Calculations on P at the C position (next to 3 Hf and 3 Zr) in Hf2ZrC3 (P-3m1, trigonal) (1 out of 12) with PBEsol yield a substitutional energy of 0.27 eV.

With r²SCAN, we obtain for Mn substituting for Cu in Cu2ZnGeTe4 (I-42m) (1 in 8) a substitutional energy of -0.27 eV.

With PBE, we obtain for Ge at the Ga position in Ga2S2Te (I41md, tetragonal) (1 out of 12) a substitutional energy of 1.69 eV.

With r²SCAN, we obtain for Sr at the La position in A-La2O3 (1 out of 12) a substitutional energy of 4.12 eV.

With optB88-vdW, we obtain for Co substituting for Ru in RuB2 (Pmmn) (1 in 16) (remark: doubtful: it includes the strain energy of another functional's geometry) a substitutional energy of 0.69 eV.

Calculations on F at the O position in hexagonal LiO (P63/mmc, hexagonal) (1 out of 16) with SevenNet-0 (machine-learned potential) yield a substitutional energy of -2.42 eV.

Calculations on vanadium at the Ta position in TaSiC2 (P63mc, hexagonal) (1 out of 8) with MACE-MPA-0 (machine-learned potential) yield a substitutional energy of -0.35 eV.

Calculations on Sb at the Ti position (site 1 of 2) in ordered Hf0.25Zr0.25Ti0.5O2 (Imm2, orthorhombic) (1 out of 6) with PET-OMat-S (machine-learned potential) yield a substitutional energy of 5.10 eV.

Calculations on Ge at the B position in AlBSb2 (P-4m2, tetragonal) (1 out of 8) with SCAN (remark: doubtful: it includes the strain energy of another functional's geometry) yield a substitutional energy of -0.69 eV.

Calculations on Cr at the W position in ordered W0.5Mo0.5SeTe (P3m1, trigonal) (1 out of 4) with PBE (remark: doubtful: it includes the strain energy of another functional's geometry) yield a substitutional energy of 0.23 eV.

Calculations on Ir at the Pt position in BaPtSi3 (I4mm, tetragonal) (1 out of 5) with r²SCAN (remark: doubtful: it includes the strain energy of another functional's geometry) yield a substitutional energy of 0.35 eV.

Calculations on Ta at the Ir position in IrO2 (P42/mnm, tetragonal) (1 out of 8) with r²SCAN (remark: doubtful) yield a substitutional energy of -6.39 eV.

With PBE+D3(BJ), we obtain for As at the S position (site 3 of 3) in ordered WS1.5Te0.5 (P3m1, trigonal) (1 out of 12) a substitutional energy of 1.75 eV.

With WC, we obtain for Mg at the Ti position in TiSb2 (I4/mcm, tetragonal) (1 out of 8) (remark: doubtful: it includes the strain energy of another functional's geometry) a substitutional energy of 1.28 eV.

Calculations on Sn at the Ga position in ordered In0.5Ga0.5As0.5Sb0.5 (R3m, rhombohedral) (1 out of 7) with PBEsol yield a substitutional energy of 0.45 eV.

With LDA, we obtain for Ga at the Si position in β-SiC (1 out of 16) (remark: doubtful: it includes the strain energy of another functional's geometry) a substitutional energy of 2.72 eV.

Calculations on Se at the N position (next to 6 Al) in ordered Al0.75Ga0.25N (Pm-3m, cubic) (1 out of 16) with PBEsol yield a substitutional energy of 7.05 eV.

Calculations on Al substituting for Zn (site 1 of 2) in CdZn2In2O6 (R3m) (1 in 8) with r²SCAN yield a substitutional energy of -3.84 eV.

With r²SCAN, we obtain for Sn at the Al position in ordered Ga0.5Al0.5As (P3m1, trigonal) (1-in-9 doping, with -0.8% equibiaxial strain parallel to (0001)) (remark: doubtful: it includes the strain energy of another functional's geometry) a substitutional energy of 2.19 eV.

Calculations on Sn substituting for Zn (site 2 of 2) in MgZn4O5 (I4/mmm) (1 in 20) with PET-OMat-S+D3(BJ) (machine-learned potential) yield a substitutional energy of 1.91 eV.

Calculations on Mn at the Ru position (next to 3 Ge, 6 Ru and 4 Si) in ordered RuGe0.5Si0.5 (P21, monoclinic) (1 out of 16) with PBE yield a substitutional energy of 0.51 eV.

With RPBE, we obtain for Sn at the In position (site 1 of 2) in ordered In0.4Ga0.4Al0.2As (Cm, monoclinic) (1 out of 6) (remark: doubtful: it includes the strain energy of another functional's geometry) a substitutional energy of 0.75 eV.

With LDA, we obtain for S at the N position (next to 2 Mo and 4 Ti) in Ti4MoN5 (C2/m, monoclinic) (1 out of 15) (remark: doubtful: it includes the strain energy of another functional's geometry) a substitutional energy of 2.81 eV.

With PBE, we obtain for N at the P position in Zr2Ge2PCl (P4mm, tetragonal) (1 out of 4) a substitutional energy of 1.64 eV.